According to transition-state theory with Eckart tunneling on ωB97M-V//ωB97X-D3(BJ), the gas-phase reaction InCp + HI = InI + CpH (remark: this method missed its lab check on rates) has a log10 of the reaction probability per collision (100 °C, high-pressure limit) of -9.8, a log10 of the reaction probability per collision (200 °C, high-pressure limit) of -8.5, a log10 of the reaction probability per collision (300 °C, high-pressure limit) of -7.6 and a log10 of the reaction probability per collision (400 °C, high-pressure limit) of -7.0.
According to HSE06 on r2SCAN geometries, an O atom (bonded to 2 In and 2 Ga; 3.87 Å from the defect) at an O vacancy with one H 2.0 Å away (charge -1; as H on metal; the missing O was bonded to 3 In and 1 Ga; the metals nearest to the vacant site are Ga at 1.8 Å, In at 1.8 Å, In at 2.2 Å, In at 2.4 Å and Ga at 3.8 Å) in amorphous In-Ga-Zn oxide (In:Ga:Zn = 3:2:1) (remark: such values missed their lab check; a learned potential made the glass; it may ionize in a larger cell; metals trap two of the electrons, and in HSE06 such forms are almost never as stable as charge +1) has a quadrupole coupling C_Q of ¹⁷O of 2.66 MHz.
At the r2SCAN+rVV10//rev-vdW-DF2 level, the cleavage of adsorbed SiH2I2 to adsorbed SiHI2 plus adsorbed H on Ni-terminated δ-Ni2Si(100) (b < a < c) precovered to 22.9 Ni per nm² (1.05 nm² cell) (remark: not checked against measurements; may include the slab's own magnetism; it may split as it lands; an adsorbed state may be short-lived) shows a reaction energy (each species adsorbed separately) of -1.94 eV.
At the PBEsol at r2SCAN's lattice level, a complex of a germanium atom occupying a zirconium lattice site and a carbon atom occupying an oxygen lattice site in monoclinic ZrO2 (charge +4, at a 3-fold site of O, C1 symmetry, local vibrational mode: the 3rd highest of 3) (remark: its lab check passed, but had no case like this) shows a harmonic wavenumber of 860 cm-1.
According to r2SCAN with a full core hole, an O atom (neighbours Ga at 1.85 Å (which has 4 O), Zn at 1.94 Å (4 O), In at 2.14 Å (6 O)) in amorphous indium gallium zinc oxide with an atomic ratio of In:Ga:Zn = 5:1:6 (defect-free, quenched sample 7, 1 eV broadening, energy scale calibrated to ZnO's measured peak) (remark: such values missed their lab check; a learned potential made the glass) has an onset of the O K-edge absorption (where the cross-section reaches 0.25 Mb) of 532.16 eV, a centroid of the O K-edge absorption (over 528 to 548 eV) of 538.51 eV, a peak energy of the O K-edge absorption (1st of 2 peaks) of 534.1 eV and a peak energy of the O K-edge absorption (2nd of 2 peaks) of 537.5 eV.
At the harmonic transition-state theory on rev-vdW-DF2 level, the reaction Hf(N(CH3)2)3(NH3)(Cp)* → Hf(HN(CH3)2)(N(CH3)2)2(NH2)(Cp)* on Hf/N-terminated HfN(100) (remark: this method missed its lab check on barriers; a much lower path may exist) shows a log10 of the forward rate constant in s⁻¹ (200 °C) of -4.0, a log10 of the forward rate constant in s⁻¹ (300 °C) of -1.0, a log10 of the forward rate constant in s⁻¹ (400 °C) of 1.0 and a log10 of the backward rate constant in s⁻¹ (300 °C) of -7.9.
According to LDA, polar orthorhombic (Pca21) HfO2 with La on 6.25% of the cation sites and compensating vacancies on 1.56% of the O sites ((111) film at -1% biaxial strain, one quasi-random Hf30La2O63 cell, lowest unconstrained path found for polarization reversal in 32 formula units) (remark: not checked against measurements) has a switching barrier of 38.6 meV per formula unit.
According to r2SCAN-D4//rev-vdW-DF2, solid Gd(C12H22NO2)3 (C12H22NO2 has SMILES CCC(C=C([O-])C(C)(C)C)=NCCOC) (molecular crystal, space group P-1, 2 formula units per primitive cell, hypothetical packing copied from the Nd analogue) (remark: the same calculation in rev-vdW-DF2 missed its lab check on differences between like compounds) has a sublimation enthalpy at 298 K of 158.2 kJ/mol.